Calculated properties

AgAl4InSe8 in P-42m, No. 111; AK13; effective mass of electrons: 0.69 mₑ
CaAu2GaAl in I-4m2, (100) surface, 6.2 Å film; HSE; E_vac − E_F: 3.74 eV